[r2SCAN] Mn4FeGe (space group C2/m), wavelength: 633, thickness: 10: mean absorption of a small sphere in water from 400 to 700 nm = 14.4 μm² per μm³, mean absorption of a small sphere in water from 700 to 1350 nm = 4.6 μm² per μm³, mean ε2 of the transitions between bands from 800 to 2500 nm = 40.6
[HSE06] Lu2PtN2 (space group I4/mmm): calculated band gap = 0.00 eV